First-principles data

* BaSrSnZrO6 in F-43m, no. 216: PBEsol formation energy from the elements -2.87 eV atom⁻¹
* CuGaS2 in R3m: MACE-MPA-0 (machine-learned potential) formation energy from the elements -0.42 eV atom⁻¹
* ScAs in P63/mmc, started as NiAs type: MACE-MPA-0 (machine-learned potential) formation energy from the elements -1.26 eV atom⁻¹ [experiment: ScAs (NaCl structure, Fm-3m): formation enthalpy = -65.2 kcal/mol]
* LiCuClBr in P3m1, no. 156: PET-MAD-S 1.6 (machine-learned potential) formation energy from the elements -1.19 eV atom⁻¹
* Sr3GaVO7 in I4mm, no. 107: PBE+U formation energy from the elements -2.83 eV atom⁻¹
* RuMnO4 in Cmmm: rSCAN (remark: doubtful: it includes the strain energy of another functional's geometry) formation energy from the elements -1.63 eV atom⁻¹
* ZrPtGe in F-43m, no. 216: PBE formation energy from the elements -1.02 eV atom⁻¹
* Sr3PbF8 in Pm-3m: rSCAN (remark: doubtful: it includes the strain energy of another functional's geometry) formation energy from the elements -3.81 eV atom⁻¹
* nickel ditelluride in Pa-3, no. 205: PBE+D3(BJ) formation energy from the elements -0.24 eV atom⁻¹ [experiment: NiTe2 (P-3m1): formation enthalpy = -21 kcal/mol (298 K)]
* SrVPb2 in I4/mmm, no. 139: PET-OMat-S (machine-learned potential) formation energy from the elements 0.08 eV atom⁻¹
* CuAsPCl in P3m1, no. 156: PBE+D3(BJ) formation energy from the elements -0.16 eV atom⁻¹
* SnAs2Se4 in I-4m2, no. 119: PBEsol formation energy from the elements -0.10 eV atom⁻¹
* Heusler Co2NiGe in Fm-3m, no. 225: r2SCAN (remark: doubtful) formation energy from the elements -0.07 eV atom⁻¹
* In3Ga2AlAs6 in P3m1: PBEsol formation energy from the elements -0.24 eV atom⁻¹
* Mg5Zn2O7 in C2/m, no. 12: PBEsol formation energy from the elements -2.37 eV atom⁻¹
* NdFeSn in Amm2: PBE formation energy from the elements -0.23 eV atom⁻¹
* TlFeGeO4 in P2_13, no. 198: PBE+U formation energy from the elements -1.70 eV atom⁻¹
* Ti4AlGeC2 in P-6m2, no. 187: PBEsol (remark: doubtful: it includes the strain energy of another functional's geometry) formation energy from the elements -0.83 eV atom⁻¹
* BaSnHfTiO6 in F-43m, no. 216: PBE (remark: doubtful: it includes the strain energy of another functional's geometry) formation energy from the elements -2.79 eV atom⁻¹
* PbSi3C2Ge2 in Cm: MACE-MPA-0 (machine-learned potential) formation energy from the elements 0.29 eV atom⁻¹
* TiTaAgCu2 in I4mm, no. 107: LAK formation energy from the elements 0.18 eV atom⁻¹
* Sr3Mg2Ni8Sn in C2/m, no. 12: PBE formation energy from the elements -0.08 eV atom⁻¹
* Pb2ZrGeO6 in Amm2, no. 38, Amm2 order with 50% unlike pairs: PBEsol (remark: doubtful: it includes the strain energy of another functional's geometry) formation energy from the elements -1.99 eV atom⁻¹
* CdHg3Zn2Se6 in P3m1, no. 156: PBEsol formation energy from the elements -0.38 eV atom⁻¹
* Mn2PtNi9 in P4/mmm, no. 123: PBEsol formation energy from the elements -0.07 eV atom⁻¹
* Al2NP in P3m1, no. 156: optB86b-vdW formation energy from the elements -0.79 eV atom⁻¹
* Tl6VNbO8 in Amm2, no. 38: PBE formation energy from the elements -1.56 eV atom⁻¹
* W2MoO9 in Cmmm, no. 65: LAK (remark: doubtful: it includes the strain energy of another functional's geometry) formation energy from the elements -2.25 eV atom⁻¹
* L11 NiCu: PBEsol formation energy from the elements 0.02 eV atom⁻¹
* Mg14VGa in Amm2, no. 38: PW91 (remark: doubtful: it includes the strain energy of another functional's geometry) formation energy from the elements 0.04 eV atom⁻¹
* Li2PTaO6 in R3: PBE formation energy from the elements -2.32 eV atom⁻¹
* ScB7P8 in Pmm2, no. 25: SCAN (remark: doubtful: it includes the strain energy of another functional's geometry) formation energy from the elements 0.06 eV atom⁻¹